Relaxed structures from a DFT study of these cases:
- an O vacancy with added S near the interface of amorphous HfO2 on amorphous Al2O3
- an O vacancy near the interface of amorphous HfO2 on amorphous Al2O3

They can include metastable forms and reference structures, such as a clean host or a free molecule. Learned potentials proposed many of the starting structures, and made any amorphous part.

A periodic cell (Al52Hf40O157S, charge +3, net moment 1 μB), relaxed in HSE06:
250
Lattice="11 0 0 0 11 0 0 0 23.3476" pbc="T T T"
O 0.754 4.551 0.139
Hf 0.038 6.584 0.238
Hf 4.704 2.318 0.447
Hf 1.189 9.552 0.382
O 2.42 0.208 0.505
O 9.68 3.097 0.541
O 3.825 5.468 0.551
O 7.004 7.253 0.651
Hf 8.175 1.84 0.82
Hf 4.519 10.04 0.993
O 9.9 8.122 1.208
Hf 8.021 8.935 1.151
O 1.484 7.681 1.392
O 4.402 7.816 1.382
O 8.491 10.948 1.48
O 7.532 5.014 1.574
O 0.98 1.944 1.657
Hf 5.473 5.824 1.822
O 4.425 1.118 1.989
O 5.122 3.748 1.962
O 6.227 9.802 1.995
Hf 0.113 3.771 2.111
O 10.29 5.682 2.074
O 0.738 9.933 2.344
O 3.323 9.911 2.592
Hf 2.336 0.73 2.705
O 7.14 1.774 2.677
O 1.744 4.361 2.969
Hf 10.898 8.114 3.046
Hf 3.063 7.955 3.131
O 8.383 9.03 3.217
Hf 8.503 5.276 3.316
O 4.122 6.271 3.445
Hf 7.363 10.874 3.447
O 9.589 3.492 3.502
O 6.715 6.508 3.489
Hf 5.319 2.61 3.66
O 1.441 7 3.831
O 3.499 1.772 4.089
O 9.549 6.95 4.184
O 7.099 3.963 4.288
O 9.046 0.51 4.38
O 1.293 0.816 4.414
Hf 2.602 5.137 4.521
O 4.496 4.184 4.589
Hf 7.655 7.931 4.793
Hf 8.451 2.442 4.916
O 10.918 8.986 4.922
O 3.41 8.548 4.967
O 6.509 1.506 5.107
O 6.803 9.815 5.252
Hf 10.801 10.964 5.344
Hf 5.782 5.581 5.362
O 1.92 3.48 5.508
O 7.875 5.953 5.614
O 5.897 7.572 5.845
Hf 2.656 1.512 5.983
O 4.256 0.174 6.05
O 10.318 1.938 6.068
Hf 10.552 7.126 6.141
O 10.184 5.082 6.156
O 1.442 6.012 6.196
Hf 4.738 9.221 6.198
O 8.804 8.373 6.392
O 3.984 5.772 6.582
O 4.287 2.674 6.717
O 8.252 3.09 6.809
O 1.454 10.885 6.756
Hf 0.857 4.119 7.036
Hf 5.655 1.243 7.227
O 6.312 4.862 7.21
Hf 8.404 4.995 7.298
O 9.917 10.586 7.306
Hf 7.89 9.846 7.41
O 0.871 8.08 7.484
O 7.74 0.822 7.552
Hf 2.606 6.909 7.74
O 1.64 2.325 7.774
O 5.882 10.148 7.823
Hf 9.519 1.711 7.944
O 3.759 8.629 7.947
Hf 4.576 4.199 8.002
O 9.514 6.631 8.102
O 10.253 3.757 8.332
Hf 0.668 9.949 8.293
O 2.264 4.942 8.359
O 3.88 0.795 8.56
O 5.878 2.637 8.815
O 0.019 0.751 9.333
O 8.389 9.319 9.286
O 8.041 4.941 9.525
O 4.628 5.647 9.54
Hf 4.329 10.103 9.525
Hf 2.195 1.558 9.566
O 3.552 3.176 9.613
O 2.113 10.368 9.702
O 9.041 2.203 9.895
O 2.534 6.964 9.876
Hf 9.491 7.58 9.856
O 5.797 8.614 10.047
O 0.104 8.684 9.995
Hf 9.927 4.046 10.283
O 5.856 0.169 10.45
Hf 2.843 4.91 10.466
O 1.077 3.886 10.555
Hf 5.257 2.246 10.747
S 7.384 4.296 10.827
Hf 4.533 7.301 10.757
O 10.235 5.997 10.952
Hf 7.239 9.776 11.021
O 3.593 1.185 11.182
O 3.549 9.032 11.235
Hf 10.169 0.982 11.272
O 8.274 7.87 11.411
Hf 1.48 9.104 11.477
O 1.216 1.524 11.6
O 8.281 0.366 11.734
O 4.469 3.94 11.779
O 10.177 2.953 11.985
O 5.915 6.604 12.136
O 10.924 10.218 12.122
Al 0.906 3.266 12.239
O 3.351 6.119 12.2
O 6.384 2.109 12.563
Al 2.69 1.227 12.73
Al 10.613 6.204 12.674
O 0.928 7.494 12.743
Al 5.02 5.229 12.845
Al 7.379 7.347 12.902
O 6.873 9.158 12.941
O 0.719 4.885 13.086
Al 8.021 1.426 13.237
O 2.059 10.476 13.242
O 2.194 2.926 13.402
O 8.899 6.099 13.358
O 9.824 0.937 13.579
Al 2.405 6.782 13.597
O 4.153 0.722 13.693
O 6.456 4.571 13.871
Al 0.248 10.782 13.905
Al 5.571 1.637 14.098
O 3.379 8.203 14.068
O 8.578 2.928 14.162
Al 8.182 4.627 14.182
Al 3.544 10.063 14.309
O 6.965 0.552 14.452
O 4.455 5.757 14.495
Al 6.786 9.787 14.597
Al 1.501 4.141 14.716
O 6.737 7.32 14.704
O 0.8 1.244 14.945
Al 10.153 2.212 14.897
Al 4.83 7.567 15
O 1.953 5.898 15.09
O 5.134 9.486 15.174
O 10.713 9.702 15.193
O 10.779 3.898 15.323
Al 5.43 4.539 15.335
O 5.234 2.754 15.49
O 8.12 9.26 15.639
O 3.06 10.856 15.83
O 8.343 5.233 15.866
Al 8.113 7.426 15.939
O 2.359 3.241 16.017
Al 2.15 1.392 16.068
O 9.901 7.14 16.132
O 9.515 1.286 16.261
Al 9.235 10.478 16.38
Al 10.198 5.251 16.462
Al 10.993 8.518 16.495
O 4.261 7.297 16.648
Al 2.256 6.322 16.841
O 5.839 4.932 16.997
Al 4.243 10.37 17.117
O 1.571 7.988 17.158
Al 5.499 2.362 17.276
O 0.669 5.598 17.373
O 7.217 2.899 17.453
Al 7.619 4.729 17.453
O 7.309 7.178 17.51
O 7.982 0.036 17.65
O 5.329 0.687 17.551
Al 8.493 1.709 17.608
O 10.304 9.758 17.625
O 2.481 1.58 17.769
Al 2.517 3.418 17.815
Al 5.552 7.607 17.812
O 3.146 5.206 17.922
O 9.531 4.441 17.959
O 5.441 9.319 17.971
O 2.881 10.117 18.271
O 4.366 3.189 18.442
Al 4.84 4.994 18.524
Al 2.041 8.695 18.727
Al 6.729 10.348 18.658
O 1.123 3.594 18.939
Al 0.13 5.105 19.059
O 9.151 2.078 19.168
O 7.605 5.187 19.179
O 5.271 6.607 19.199
Al 10.637 10.426 19.246
Al 2.619 0.564 19.308
Al 7.967 7.054 19.316
O 9.689 6.956 19.522
O 7.524 8.924 19.488
O 0.794 0.693 19.558
Al 8.8 3.866 19.637
O 0.613 9.037 19.696
O 1.065 6.3 20.045
O 2.998 7.972 19.993
O 6.666 0.467 20.126
Al 0.921 2.371 20.202
O 2.683 2.059 20.315
O 5.306 4.461 20.299
O 9.401 10.772 20.42
Al 3.917 3.258 20.465
Al 10.95 7.618 20.496
Al 8.252 1.282 20.553
O 10.261 4.248 20.564
O 3.731 10.707 20.59
Al 2.649 6.369 20.838
O 7.809 3.043 20.869
Al 5.733 6.121 20.981
O 7.245 7.059 21.044
O 2.939 4.601 21.173
Al 7.201 8.806 21.215
Al 3.935 8.954 21.167
Al 5.261 0.346 21.287
O 5.022 2.291 21.48
O 5.609 9.426 21.572
Al 6.375 3.509 21.666
O 4.336 7.003 21.712
O 0.453 2.444 21.926
O 0.049 8.138 22.21
Al 9.515 10.622 22.17
O 8.488 1.036 22.33
Al 10.365 3.892 22.374
O 6.399 5.124 22.406
O 1.984 6.445 22.544
O 8.332 9.328 22.483
O 9.437 5.56 22.739
O 3.124 8.961 22.854
O 0.061 10.963 22.901
Al 2.521 4.609 22.955
O 5.22 0.424 23.066
Al 1.344 1.589 23.263
O 6.639 2.747 23.319
O 2.828 2.846 23.261
Al 7.773 5.791 23.303
Al 3.462 7.162 23.329

A periodic cell (Al52Hf40O157S, charge +3, net moment 1 μB), relaxed in HSE06:
250
Lattice="11 0 0 0 11 0 0 0 23.3476" pbc="T T T"
Al 3.293 7.172 0.044
O 0.743 4.524 0.161
Hf 0.05 6.562 0.23
Hf 1.176 9.503 0.364
Hf 4.69 2.325 0.451
O 9.667 3.097 0.536
O 2.414 0.176 0.569
O 3.756 5.47 0.554
O 7.094 7.252 0.656
Hf 8.171 1.851 0.815
Hf 4.512 10.008 0.967
Hf 8.072 8.93 1.075
O 1.716 7.607 1.217
O 10.064 8.245 1.151
O 4.401 7.84 1.353
O 8.559 10.976 1.478
O 7.496 5 1.605
O 0.967 1.937 1.688
Hf 5.395 5.84 1.818
O 6.307 9.806 1.808
O 4.435 1.175 2.027
O 5.09 3.775 1.962
Hf 0.063 3.77 2.12
O 10.229 5.703 2.058
O 0.917 9.817 2.398
Hf 2.355 0.721 2.74
O 7.134 1.784 2.71
O 3.479 9.955 2.689
O 1.682 4.383 2.97
Hf 2.959 8.024 3.094
Hf 10.751 8.197 3.111
O 8.445 9.007 3.157
Hf 8.451 5.286 3.343
Hf 7.382 10.853 3.323
O 3.99 6.316 3.38
O 9.533 3.5 3.518
O 6.618 6.499 3.5
Hf 5.283 2.638 3.662
O 1.297 7.082 3.732
O 3.468 1.822 4.129
O 9.472 6.979 4.215
O 7.055 3.985 4.322
O 1.253 0.848 4.42
O 8.947 0.494 4.476
Hf 2.562 5.178 4.488
O 4.465 4.238 4.571
Hf 7.522 7.962 4.741
O 6.427 9.766 4.804
Hf 8.368 2.455 4.952
O 3.271 8.477 5.028
O 10.832 9.075 4.961
O 6.419 1.608 5.223
Hf 10.764 0.055 5.412
O 1.871 3.555 5.525
Hf 5.741 5.58 5.452
O 7.808 6.006 5.619
O 5.8 7.578 5.883
Hf 2.604 1.641 6.024
O 4.173 0.274 6.134
O 10.27 2.001 6.095
O 10.154 5.154 6.118
O 1.43 6.112 6.086
Hf 10.554 7.244 6.134
Hf 4.685 9.306 6.055
O 8.627 8.557 6.297
O 3.9 5.676 6.649
O 1.412 0.038 6.8
O 8.2 3.159 6.831
O 4.28 2.805 6.85
Hf 0.75 4.229 7.021
Hf 5.629 1.31 7.231
O 6.34 4.991 7.341
Hf 8.434 5.082 7.292
O 0.91 8.212 7.407
O 9.904 10.639 7.394
O 7.706 0.865 7.604
Hf 2.632 6.987 7.622
Hf 7.911 9.876 7.572
O 5.877 10.168 7.722
O 1.634 2.492 7.821
O 3.71 8.729 7.898
Hf 9.478 1.767 7.983
O 9.557 6.838 7.952
Hf 4.684 4.239 8.208
O 10.163 3.81 8.349
Hf 0.696 10.019 8.341
O 1.548 5.443 8.486
O 3.914 0.92 8.699
O 5.888 2.693 8.944
O 4.078 6.002 9.289
O 0.039 0.851 9.364
O 8.397 9.303 9.373
Hf 4.319 10.088 9.446
O 8.259 5.298 9.465
Hf 2.195 1.735 9.634
O 3.32 3.554 9.642
O 2.143 10.422 9.742
Hf 9.519 7.513 9.847
O 8.956 2.203 9.928
O 5.772 8.544 10.02
O 0.04 8.747 9.952
Hf 9.793 4.007 10.318
Hf 2.335 5.222 10.323
O 2.294 7.335 10.254
O 5.861 0.082 10.469
O 0.927 3.744 10.516
S 7.018 4.837 10.463
Hf 4.438 7.35 10.845
Hf 5.429 2.133 10.886
O 10.386 5.984 10.936
Hf 7.226 9.69 11.07
Hf 10.177 0.922 11.301
O 3.6 1.482 11.263
O 3.658 9.162 11.287
O 8.275 7.769 11.402
Hf 1.545 9.033 11.416
O 5.172 3.994 11.585
O 1.199 1.49 11.679
O 8.296 0.287 11.76
O 10.112 2.927 12.034
O 10.949 10.167 12.108
O 3.352 5.896 12.169
O 5.851 6.694 12.229
Al 0.873 3.225 12.255
O 6.454 1.947 12.674
Al 10.645 6.194 12.684
Al 2.696 1.224 12.785
Al 5.115 5.191 12.837
O 0.948 7.464 12.797
Al 7.414 7.289 12.929
O 0.758 4.867 13.044
O 6.97 9.104 12.989
O 2.095 10.43 13.242
Al 8.07 1.318 13.316
O 8.93 6.011 13.336
O 2.229 2.942 13.395
O 9.857 0.866 13.608
Al 2.421 6.677 13.569
O 4.183 0.669 13.7
O 6.516 4.54 13.92
Al 0.295 10.707 13.883
O 3.421 8.105 13.993
Al 5.62 1.512 14.191
O 8.601 2.84 14.242
Al 8.235 4.546 14.209
Al 3.573 9.99 14.283
O 4.481 5.669 14.479
O 7.023 0.449 14.561
Al 1.552 4.093 14.722
O 6.784 7.268 14.727
Al 6.83 9.682 14.651
O 0.864 1.201 14.914
Al 10.206 2.152 14.915
Al 4.854 7.489 14.964
O 1.995 5.835 15.086
O 5.152 9.393 15.124
O 10.749 9.664 15.198
O 10.82 3.856 15.299
Al 5.461 4.473 15.345
O 5.267 2.684 15.525
O 8.167 9.186 15.694
O 3.104 10.798 15.821
O 8.393 5.196 15.879
O 2.399 3.182 16.02
Al 8.154 7.359 15.966
Al 2.191 1.335 16.069
O 9.946 7.088 16.133
O 9.605 1.24 16.304
Al 9.269 10.436 16.398
Al 10.246 5.21 16.457
Al 0.027 8.475 16.491
O 4.267 7.223 16.618
Al 2.319 6.281 16.831
O 5.866 4.879 17.007
Al 4.235 10.345 17.147
O 1.6 7.939 17.152
Al 5.545 2.32 17.313
O 0.73 5.53 17.348
O 7.261 2.864 17.457
Al 7.651 4.7 17.459
O 7.315 7.124 17.517
O 5.365 0.637 17.588
Al 8.546 1.682 17.617
O 10.337 9.709 17.631
O 8.01 0.017 17.654
O 2.54 1.529 17.769
Al 2.557 3.37 17.814
Al 5.553 7.561 17.793
O 3.188 5.149 17.923
O 5.447 9.275 17.928
O 9.583 4.423 17.971
O 2.871 10.079 18.272
O 4.409 3.143 18.475
Al 4.878 4.958 18.542
Al 6.715 10.346 18.631
Al 2.046 8.648 18.725
O 1.159 3.531 18.934
Al 0.185 5.039 19.029
O 9.167 2.076 19.185
O 7.629 5.155 19.179
O 5.277 6.584 19.198
Al 10.657 10.393 19.247
Al 2.634 0.523 19.32
Al 7.949 7.036 19.323
O 9.663 6.984 19.536
O 7.495 8.918 19.471
O 0.812 0.665 19.556
Al 8.83 3.861 19.653
O 0.636 9.014 19.707
O 1.085 6.287 19.968
O 3.027 7.938 19.97
O 6.674 0.452 20.13
Al 0.946 2.332 20.218
O 2.704 2.015 20.33
O 5.326 4.455 20.32
O 9.419 10.777 20.408
Al 3.938 3.224 20.455
Al 10.961 7.583 20.478
Al 8.252 1.278 20.553
O 10.303 4.239 20.564
O 3.761 10.669 20.566
Al 2.66 6.336 20.805
O 7.835 3.049 20.896
Al 5.704 6.126 21.019
O 7.218 7.055 21.038
O 2.948 4.56 21.145
Al 7.197 8.805 21.196
Al 3.948 8.91 21.172
Al 5.264 0.333 21.291
O 5.046 2.277 21.472
O 5.615 9.414 21.613
Al 6.381 3.513 21.668
O 4.295 6.993 21.742
O 0.458 2.419 21.938
O 0.067 8.104 22.187
Al 9.54 10.637 22.15
O 8.491 1.031 22.332
Al 10.376 3.877 22.369
O 6.388 5.124 22.437
O 8.365 9.329 22.438
O 1.924 6.367 22.458
O 9.441 5.546 22.737
O 3.087 8.981 22.814
Al 2.5 4.583 22.926
O 0.074 10.96 22.913
O 5.167 0.434 23.066
Al 1.339 1.564 23.297
O 6.63 2.746 23.329
O 2.814 2.821 23.256
Al 7.781 5.747 23.338

A periodic cell (Al52Hf40O157S, charge +2), relaxed in HSE06:
250
Lattice="11 0 0 0 11 0 0 0 23.3476" pbc="T T T"
Al 3.308 7.166 0.043
O 0.754 4.524 0.157
Hf 0.062 6.565 0.217
Hf 1.171 9.498 0.388
Hf 4.693 2.322 0.458
O 9.676 3.1 0.541
O 3.769 5.458 0.548
O 2.405 0.173 0.567
O 7.125 7.262 0.654
Hf 8.175 1.855 0.828
Hf 4.534 10.002 0.962
Hf 8.105 8.937 1.097
O 1.721 7.589 1.227
O 10.099 8.248 1.152
O 4.424 7.821 1.347
O 8.572 10.977 1.469
O 7.513 4.995 1.603
O 0.974 1.937 1.691
Hf 5.401 5.822 1.829
O 6.321 9.804 1.811
O 4.445 1.155 2.018
O 5.098 3.763 1.971
Hf 0.101 3.779 2.128
O 10.28 5.737 2.072
O 0.925 9.775 2.415
Hf 2.358 0.701 2.735
O 7.132 1.774 2.69
O 3.483 9.938 2.658
O 1.706 4.369 3.004
Hf 2.997 8.002 3.092
Hf 10.802 8.092 3.12
O 8.451 8.992 3.164
Hf 7.374 10.847 3.349
Hf 8.455 5.265 3.353
O 4.028 6.294 3.385
O 9.564 3.495 3.51
O 6.653 6.487 3.507
Hf 5.284 2.619 3.679
O 1.367 7.01 3.758
O 3.454 1.812 4.102
O 9.485 6.934 4.228
O 7.091 3.969 4.319
O 8.976 0.468 4.437
O 1.264 0.782 4.418
Hf 2.572 5.179 4.541
O 4.481 4.227 4.575
Hf 7.554 7.953 4.76
O 6.474 9.752 4.842
Hf 8.412 2.429 4.947
O 3.3 8.485 4.99
O 10.86 8.987 4.959
O 6.457 1.566 5.173
Hf 5.765 5.587 5.428
Hf 10.77 10.971 5.396
O 1.882 3.525 5.538
O 7.832 5.997 5.674
O 5.846 7.575 5.889
O 4.186 0.205 6.048
Hf 2.605 1.551 6.011
O 10.289 1.935 6.064
Hf 4.682 9.254 6.101
O 10.155 5.118 6.198
O 1.407 6.067 6.184
Hf 10.494 7.161 6.193
O 8.661 8.523 6.323
O 3.945 5.756 6.595
O 4.244 2.702 6.721
O 8.242 3.115 6.824
O 1.412 10.916 6.786
Hf 0.821 4.169 7.075
Hf 5.63 1.262 7.207
O 6.3 4.863 7.26
Hf 8.388 5.019 7.366
O 9.907 10.595 7.374
O 0.864 8.113 7.487
O 7.733 0.83 7.557
Hf 7.906 9.851 7.585
Hf 2.59 6.957 7.747
O 5.883 10.153 7.725
O 1.602 2.371 7.797
O 3.74 8.671 7.933
Hf 9.509 1.732 7.962
Hf 4.56 4.204 8.029
O 9.489 6.784 8.026
Hf 0.661 9.958 8.343
O 10.187 3.803 8.363
O 2.166 5.019 8.396
O 3.836 0.807 8.553
O 5.855 2.638 8.79
O 0.047 0.769 9.351
O 8.41 9.347 9.404
O 4.549 5.707 9.518
Hf 4.309 10.119 9.507
Hf 2.184 1.604 9.599
O 3.543 3.23 9.611
O 8.136 5.252 9.551
O 2.105 10.372 9.738
O 9.047 2.137 9.898
O 2.482 7.045 9.913
Hf 9.441 7.483 9.912
O 5.786 8.634 10.035
O 0.053 8.652 10.006
Hf 9.77 4.02 10.33
O 5.853 0.186 10.427
Hf 2.782 4.949 10.471
O 1.079 3.833 10.558
Hf 5.314 2.317 10.756
Hf 4.509 7.334 10.772
S 7.384 4.497 10.907
O 10.303 5.986 10.986
Hf 7.203 9.789 11.082
O 3.612 1.267 11.188
Hf 10.168 0.959 11.283
O 3.553 9.069 11.251
O 8.233 7.866 11.453
Hf 1.467 9.065 11.457
O 1.207 1.495 11.63
O 8.268 0.366 11.767
O 4.479 3.972 11.777
O 10.155 2.924 12.013
O 10.922 10.192 12.13
Al 0.891 3.25 12.237
O 3.313 6.123 12.201
O 5.81 6.736 12.239
O 6.383 2.11 12.592
Al 2.7 1.226 12.726
Al 10.629 6.2 12.708
Al 5.031 5.252 12.843
O 0.932 7.494 12.787
Al 7.355 7.351 12.937
O 6.859 9.179 12.998
O 0.715 4.863 13.101
O 2.059 10.472 13.248
Al 8.023 1.436 13.256
O 2.191 2.916 13.405
O 8.926 6.128 13.413
O 9.819 0.918 13.603
Al 2.416 6.787 13.614
O 4.164 0.705 13.689
O 6.46 4.599 13.887
Al 0.257 10.772 13.904
Al 5.568 1.633 14.108
O 3.396 8.207 14.086
O 8.579 2.931 14.185
Al 8.19 4.635 14.174
Al 3.535 10.063 14.306
O 6.968 0.566 14.49
O 4.441 5.753 14.504
Al 6.783 9.805 14.647
Al 1.504 4.132 14.709
O 6.733 7.321 14.744
Al 10.159 2.205 14.902
O 0.801 1.239 14.954
Al 4.838 7.556 15.008
O 1.954 5.892 15.095
O 5.127 9.504 15.235
O 10.719 9.698 15.201
O 10.786 3.887 15.333
Al 5.427 4.542 15.338
O 5.227 2.757 15.494
O 8.127 9.258 15.664
O 3.058 10.86 15.823
O 8.352 5.228 15.876
O 2.366 3.24 16.017
Al 8.122 7.421 15.955
Al 2.156 1.39 16.064
O 9.908 7.135 16.156
O 9.53 1.286 16.276
Al 9.251 10.478 16.384
Al 10.205 5.241 16.461
Al 0.001 8.512 16.499
O 4.263 7.291 16.659
Al 2.265 6.308 16.842
O 5.845 4.931 17.002
Al 4.275 10.343 17.073
O 1.576 7.973 17.154
Al 5.504 2.353 17.272
O 7.22 2.895 17.447
O 0.687 5.566 17.363
O 5.339 0.676 17.538
Al 7.625 4.721 17.452
O 7.312 7.177 17.526
Al 8.498 1.709 17.611
O 10.314 9.755 17.629
O 7.993 0.036 17.659
O 2.504 1.578 17.764
Al 2.527 3.412 17.812
Al 5.554 7.601 17.822
O 3.162 5.192 17.925
O 9.55 4.437 17.968
O 5.457 9.312 17.983
O 2.904 10.102 18.24
O 4.388 3.182 18.457
Al 4.858 4.991 18.535
Al 2.063 8.687 18.712
Al 6.739 10.346 18.663
O 1.14 3.566 18.947
Al 0.151 5.073 19.045
O 9.14 2.094 19.172
O 7.614 5.181 19.174
O 5.268 6.604 19.211
Al 10.656 10.42 19.244
Al 2.651 0.542 19.286
Al 7.964 7.051 19.323
O 0.824 0.677 19.549
O 9.682 6.967 19.531
O 7.536 8.932 19.498
Al 8.812 3.878 19.647
O 0.635 9.032 19.684
O 1.089 6.295 19.98
O 3.019 7.959 19.971
O 6.673 0.467 20.133
Al 0.962 2.342 20.213
O 2.716 2.027 20.312
O 5.328 4.466 20.314
Al 3.946 3.237 20.441
O 9.428 10.806 20.414
Al 10.976 7.602 20.469
Al 8.251 1.297 20.556
O 10.278 4.256 20.57
O 3.756 10.679 20.564
Al 2.666 6.347 20.803
O 7.827 3.064 20.894
Al 5.711 6.132 21.017
O 7.227 7.059 21.038
O 2.952 4.566 21.139
Al 7.207 8.805 21.218
Al 3.944 8.923 21.174
Al 5.258 0.345 21.285
O 5.046 2.286 21.465
O 5.617 9.418 21.606
Al 6.378 3.52 21.676
O 4.298 6.997 21.736
O 0.463 2.425 21.93
O 0.078 8.11 22.178
Al 9.539 10.656 22.159
O 8.489 1.048 22.332
Al 10.375 3.877 22.373
O 6.393 5.133 22.439
O 8.379 9.338 22.444
O 1.937 6.368 22.458
O 9.447 5.547 22.747
O 3.093 8.976 22.823
Al 2.509 4.579 22.919
O 0.075 10.964 22.923
O 5.165 0.436 23.056
Al 1.333 1.559 23.297
O 6.63 2.747 23.328
O 2.817 2.817 23.252
Al 7.788 5.754 23.343
